Calculated properties

Q: What does r²SCAN give for Ti2ZnN (P63/mmc)?
A: The calculated density is 5.59 g/cc, the ΔE vs. competing phases is 38 meV per atom, the atomisation energy per atom is 5.04 eV atom⁻¹ and the DOS(EF) is 0.47 per eV per atom.

Task: estimate the r²SCAN result for Hf4C3N (R-3m).
Answer: calculated density 12.89 g/cc, ΔE vs. competing phases 8 meV per atom, atomisation energy per atom 7.98 eV atom⁻¹ and DOS(EF) 0.14 per eV per atom

Q: What does r2SCAN+rVV10 give for potassium tetrafluoroberyllate (K2BeF4) (Pnma)?
A: The calculated density is 2.77 g/cc, the ΔE vs. competing phases is -35 meV per atom and the atomisation energy per atom is 4.69 eV atom⁻¹.

Task: estimate the r2SCAN+rVV10 result for RbCu2TaSe4 (Ama2).
Answer: calculated density 5.66 g/cc, ΔE vs. competing phases -11 meV per atom and atomisation energy per atom 4.39 eV atom⁻¹

Task: estimate the r²SCAN result for stillwellite-type lanthanum borogermanate (P31).
Answer: calculated density 5.15 g/cc, ΔE vs. competing phases -5 meV per atom and atomisation energy per atom 6.30 eV atom⁻¹

Q: What does r²SCAN give for CaZr2Ir2 (I4/mmm)?
A: The calculated density is 10.11 g/cc, the ΔE vs. competing phases is 166 meV per atom, the atomisation energy per atom is 6.14 eV atom⁻¹ and the DOS(EF) is 0.64 per eV per atom.

Q: What does r2SCAN+rVV10 give for AgCuZnSiTe4 (I-4)?
A: The calculated density is 5.81 g/cc, the ΔE vs. competing phases is 3 meV per atom and the atomisation energy per atom is 3.18 eV atom⁻¹.

Q: What does r2SCAN+rVV10 give for LiPbHoSe3 (Pnma)?
A: The calculated density is 7.01 g/cc and the ΔE vs. competing phases is 74 meV per atom.

Q: What does r²SCAN give for Hf6NiAl2 (P-62m)?
A: The calculated density is 11.22 g/cc, the ΔE vs. competing phases is -25 meV per atom, the atomisation energy per atom is 5.92 eV atom⁻¹ and the DOS(EF) is 0.80 per eV per atom.

Q: What does r²SCAN give for barium nickelate (BaNiO3) (Pm-3m)?
A: The calculated density is 6.75 g/cc, the ΔE vs. competing phases is 310 meV per atom, the atomisation energy per atom is 4.69 eV atom⁻¹ and the DOS(EF) is 1.01 per eV per atom.

In the lab, NaLiSi2O5·2H2O (C2/c) shows a density of 2.24 g/cm³ (silinaite).
Q: What does r²SCAN give for NaLiSi2O5·2H2O (C2/c)?
A: The calculated density is 2.26 g/cc, the ΔE vs. competing phases is -3 meV per atom and the atomisation energy per atom is 4.84 eV atom⁻¹.

Q: What does r2SCAN+rVV10 give for NiCu6Zn12 (R-3)?
A: The calculated density is 8.32 g/cc, the ΔE vs. competing phases is 36 meV per atom, the atomisation energy per atom is 2.73 eV atom⁻¹ and the DOS(EF) is 0.28 per eV per atom.

Q: What does r²SCAN give for YMoB4 (Pbam)?
A: The calculated density is 5.96 g/cc, the ΔE vs. competing phases is -41 meV per atom and the atomisation energy per atom is 6.43 eV atom⁻¹.

Task: estimate the r²SCAN result for GaTiTaO6 (P42nm).
Answer: calculated density 6.81 g/cc, ΔE vs. competing phases 24 meV per atom and atomisation energy per atom 6.49 eV atom⁻¹

Q: What does r²SCAN give for GaAlO3 (R-3)?
A: The calculated density is 5.30 g/cc, the ΔE vs. competing phases is 13 meV per atom and the atomisation energy per atom is 5.68 eV atom⁻¹.

Q: What does r2SCAN+U give for Li4FeSi2O7 (Cc)?
A: The calculated density is 2.94 g/cc and the ΔE vs. competing phases is 13 meV per atom.

Q: What does r²SCAN give for Sc2ZnSi3 (Fmmm)?
A: The calculated density is 3.96 g/cc, the ΔE vs. competing phases is 67 meV per atom, the atomisation energy per atom is 4.44 eV atom⁻¹ and the DOS(EF) is 0.20 per eV per atom.

Q: What does r2SCAN+rVV10 give for Cd2SnSe4 (I-4)?
A: The calculated density is 5.55 g/cc, the ΔE vs. competing phases is 13 meV per atom and the atomisation energy per atom is 3.01 eV atom⁻¹.

Task: estimate the r²SCAN result for Rb2Au4Cd5 (Fmmm).
Answer: calculated density 8.33 g/cc, ΔE vs. competing phases 37 meV per atom, atomisation energy per atom 2.10 eV atom⁻¹ and DOS(EF) 0.27 per eV per atom

Task: estimate the r2SCAN+U result for MoSi2O6 (C2/c).
Answer: calculated density 3.73 g/cc and ΔE vs. competing phases 85 meV per atom

Task: estimate the rev-vdW-DF2 result for Y5CSe4 (I4/m).
Answer: calculated density 5.76 g/cc, ΔE vs. competing phases 28 meV per atom and DOS(EF) 0.45 per eV per atom

Task: estimate the vdW-DF3-opt2 result for Pb3Bi2Se6 (R-3m).
Answer: calculated density 7.89 g/cc and ΔE vs. competing phases 3 meV per atom

In experiments on ZrN (Fm-3m), the cohesive energy is 335 kcal/mol. In experiments on ZrN (fcc, Fm-3m), the density is 7.32 g/cm³.
Task: estimate the r²SCAN result for zirconium nitride (ZrN) (P63/mmc).
Answer: calculated density 7.23 g/cc, ΔE vs. competing phases -92 meV per atom, atomisation energy per atom 7.19 eV atom⁻¹ and DOS(EF) 0.10 per eV per atom

Task: estimate the r2SCAN+rVV10 result for Rb2ZnSnTe4 (I-42m).
Answer: calculated density 5.19 g/cc, ΔE vs. competing phases -11 meV per atom and atomisation energy per atom 2.88 eV atom⁻¹

Task: estimate the r2SCAN+rVV10 result for Ca4Bi3 (I-43d).
Answer: calculated density 5.93 g/cc, ΔE vs. competing phases 0 meV per atom, atomisation energy per atom 3.39 eV atom⁻¹ and DOS(EF) 0.72 per eV per atom

Task: estimate the r²SCAN result for TiIrGe (Pnma).
Answer: calculated density 11.37 g/cc, ΔE vs. competing phases -74 meV per atom, atomisation energy per atom 6.01 eV atom⁻¹ and DOS(EF) 0.77 per eV per atom

Q: What does r2SCAN+U give for Bi2MgMnO6 (R3)?
A: The calculated density is 8.24 g/cc and the ΔE vs. competing phases is 11 meV per atom.

Q: What does r2SCAN+rVV10 give for MgHgCd2S4 (Pmn21)?
A: The calculated density is 4.90 g/cc, the ΔE vs. competing phases is 27 meV per atom and the atomisation energy per atom is 3.04 eV atom⁻¹.

Task: estimate the r²SCAN result for NdFeGe2 (P21/m).
Answer: calculated density 7.44 g/cc, ΔE vs. competing phases 53 meV per atom and DOS(EF) 0.55 per eV per atom

When Cr3B4 (Immm) is measured, the density is 5.76 g/cm³ (orthorhombic).
Q: What does r²SCAN give for Cr3B4 (Immm)?
A: The calculated density is 5.77 g/cc, the ΔE vs. competing phases is 11 meV per atom, the atomisation energy per atom is 5.41 eV atom⁻¹ and the DOS(EF) is 0.44 per eV per atom.

Task: estimate the r2SCAN+rVV10 result for LiBaSb (P63/mmc).
Answer: calculated density 4.66 g/cc, ΔE vs. competing phases -69 meV per atom and atomisation energy per atom 3.36 eV atom⁻¹

Task: estimate the r²SCAN result for Tl2FeF5 (P4/mmm).
Answer: calculated density 6.12 g/cc and ΔE vs. competing phases 16 meV per atom